First-principles data

| Formula | Space group | System | Method | Remark | Result |
|---|---|---|---|---|---|
| PdNiGeSi | Pm | - | GGA-PBE | - | V/N 14 Å3/atom |
| CrS₂ (chromium disulfide) | I4̄2d | - | GGA-PBE | doubtful: the average over energy may be far from the value at the Fermi level itself, and can even change the other way | DOS near EF (about ±0.4 eV) 0.450 states/eV per atom; spin polarization near EF 75.86 % |
| Be₂IBr₃ | Cm | - | PET-OMat-S+D3(BJ) (machine-learned potential) | - | formation enthalpy -1.1 eV per atom |
| MoSSe | - | nanosheet, untwisted bilayer, Se facing a hollow of the other layer | PBE+D3(BJ) | - | calculated band-gap energy 0.9 eV |